DFT results

crystal; system; method; remark; ¹⁷O quadrupolar coupling constant C_Q [MHz]
amorphous InGaZnO4 (cooled at 270 K/ps); "O atom (bonded to 2 In and 1 Ga; 3.20 Å from the defect) at an O vacancy holding one H (charge +1; as H on metal; the missing O was bonded to 2 In, 1 Ga and 1 Zn; nearest metals In at 2.0 Å, Zn at 2.2 Å, In at 2.8 Å, Ga at 3.3 Å and Ga at 3.5 Å)"; LAK on r2SCAN geometries; "such values missed their lab check; a learned potential made the glass; includes a lasting rearrangement of the glass"; 5.22